First-principles data

PdCuZn6 in R-3m; DFT (r2SCAN); spectral reflectance R(λ) at 450 nm: 60 %; spectral reflectance R(λ) at 550 nm: 59 %; spectral reflectance R(λ) at 633 nm: 55 %; spectral reflectance R(λ) at 650 nm: 54 %
CaAu10Ga2 in Fmmm; DFT (r2SCAN); interband imaginary permittivity ε″ at 0.5 eV: 107; interband imaginary permittivity ε″ at 0.75 eV: 79; interband imaginary permittivity ε″ at 1 eV: 53; interband imaginary permittivity ε″ at 1.25 eV: 34; interband imaginary permittivity ε″ at 1.5 eV: 25; interband imaginary permittivity ε″ at 2 eV: 15
Mg8InSn4 in Pm-3m; DFT (r2SCAN); mean atomic volume: 25.3 Å3/atom
C9H6N3O7Tb in P-1; r2SCAN+rVV10; effective mass of electrons: 6.30 mₑ
C4H8B8N2 in C2/c; r2SCAN+rVV10; elastic shear modulus: 6.1 GPa; Young's modulus E: 15.1 GPa; negative ratio of transverse to axial strain: 0.24; density: 1.29 g/cc; bulk modulus B: 9.6 GPa; A^U: 0.99
Sr2AlRuO6 in Fm-3m, 99Ru Mössbauer spectrum; DFT (r2SCAN); Ru isomer shift relative to Ru metal: 0.04 mm/s; Ru Mössbauer quadrupole coupling constant e²qQ: -0.01 mm/s; EFG Vzz (Ru): -0.179 ×10²¹ V/m²; EFG asymmetry parameter η at the Ru site: 0.00
Y2InGa2 in P4/mbm; DFT (r2SCAN); free-carrier plasma energy without interband screening: 3.41 eV; lowest plasmon frequency: 13.48 eV; solar-weighted absorptance of an optically thick sample: 45 %; luminous transmittance T_lum for a 10 nm thin film: 23 %; energy width ΔE of the hyperbolic window: 0.00 eV; ⟨ε2^inter⟩ (800–2500 nm): 29
Y5Os2O12 in C2/m; DFT (r2SCAN); enthalpy of formation: -2.98 eV/atom
LaYCo2Sn2C in Cm; DFT (r2SCAN); occupation n_3d per Co atom: 7.9; occupied Co 3d band center relative to the Fermi level: -1.88 eV; occupation n_5s per Sn atom: 1.4; occupied Sn 5s band center relative to the Fermi level: -7.71 eV; occupation n_5p per Sn atom: 2.9; occupied Sn 5p band center relative to the Fermi level: -2.71 eV
Mo3SnN in Pm-3m; DFT (r2SCAN); mean net atomic charge of Mo from Bader analysis: 0.62 e; mean net atomic charge of Sn from Bader analysis: -0.26 e; mean net atomic charge of N from Bader analysis: -1.59 e
Heusler ScPd2In in Fm-3m; DFT (r2SCAN); real part of the relative permittivity at 633 nm: -3.6; optical dielectric constant (imaginary part, 633 nm): 5.2
BaAg4Sb2 in P42/mnm; DFT (r2SCAN); interband imaginary permittivity ε″ at 3 eV: 13; interband imaginary permittivity ε″ at 5 eV: 5.9
NiRh2Ir in Pmmm; DFT (r2SCAN); EFG Vzz (Ni): -4.14 ×10²¹ V/m²; EFG asymmetry parameter η at the Ni site: 0.69; magnitude of CQ(Ni): 16.2 MHz; frequency of the uppermost Ni NQR line: 8.73 MHz; EFG Vzz (Rh): -1.71 ×10²¹ V/m²; EFG asymmetry parameter η at the Rh site: 0.60
NH4Zn4(NH3)(PO4)3 in P-1; DFT (r2SCAN); hole band mass in a direction inclined at 14° to [100]: 7.1 mₑ; effective mass of holes at 14° to the ac-plane normal: 12 mₑ
Ba6PdAg5 in Cmmm; DFT (r2SCAN); interband imaginary permittivity ε″ at 0.5 eV: 6.8; interband imaginary permittivity ε″ at 0.75 eV: 2.1; interband imaginary permittivity ε″ at 1 eV: 1.4; interband imaginary permittivity ε″ at 1.25 eV: 1.8; interband imaginary permittivity ε″ at 1.5 eV: 3.8; interband imaginary permittivity ε″ at 2 eV: 10
MoCr4Pt in F-43m; DFT (r2SCAN); density of states at the Fermi level: 1.00 per eV per atom
TaCoAs in P-62m; DFT (r2SCAN); occupation n_5d per Ta atom: 4.3; occupied Ta 5d band center relative to the Fermi level: -3.35 eV; occupation n_3d per Co atom: 8.0; occupied Co 3d band center relative to the Fermi level: -1.95 eV; occupation n_4s per As atom: 1.4; occupied As 4s band center relative to the Fermi level: -13.29 eV
LaYPd2 in Amm2; DFT (r2SCAN); ⟨ε2^inter⟩ (800–2500 nm): 28
LaMg3Pt2 in Immm; DFT (r2SCAN); unscreened plasma frequency: 3.58 eV; RMS Fermi velocity: 5.13 ×10⁵ m/s; product of resistivity and mean free path: 21.5 ×10⁻¹⁶ Ω m²; ωp,min: 2.64 eV; plasma frequency along the direction where it is highest: 4.38 eV; resistivity scaling figure of merit ρλ for the best axis: 14.3 ×10⁻¹⁶ Ω m²
Sr2ZrIrO6 in P21/c; DFT (r2SCAN); orbital-resolved DOS at EF for Sr 4d (eV⁻¹ per Sr atom): 0.045; orbital-resolved DOS at EF for Zr 4d (eV⁻¹ per Zr atom): 0.040; orbital-resolved DOS at EF for Ir 5d (eV⁻¹ per Ir atom): 2.12; orbital-resolved DOS at EF for O 2p (eV⁻¹ per O atom): 0.22
Ti2CuGa3 in Cm; DFT (r2SCAN); free-carrier plasma energy without interband screening: 2.54 eV; minimum unscreened plasma energy over polarizations: 1.88 eV; lowest plasmon frequency: 15.53 eV; solar-weighted absorptance of an optically thick sample: 48 %; luminous transmittance T_lum for a 10 nm thin film: 30 %; energy width ΔE of the hyperbolic window: 0.00 eV
La2Cu3Ga4Al in P-4m2; DFT (r2SCAN); occupation n_5d per La atom: 2.2; occupied La 5d band center relative to the Fermi level: -2.28 eV; occupation n_4f per La atom: 0.2; occupied La 4f band center relative to the Fermi level: -1.69 eV; occupation n_3d per Cu atom: 9.7; occupied Cu 3d band center relative to the Fermi level: -3.24 eV
ScPd2Zn3 in P6/mmm; DFT (r2SCAN); bulk resistivity times mean free path along the axis where the product is largest: 11.1 ×10⁻¹⁶ Ω m²
Hf3ZrC2Se2 in P3m1; DFT (r2SCAN); bulk modulus: 166 GPa